| formula | symmetry | system | theory | near-Fermi-level density of states (DOS, window half-width ≈ 0.2 eV) [states/eV per atom] | average vF [10⁵ m/s] |
|---|---|---|---|---|---|
| TaWCSi | R3m | -2% biaxial strain in the (0001) plane | r²SCAN | 0.710 | 4.366 |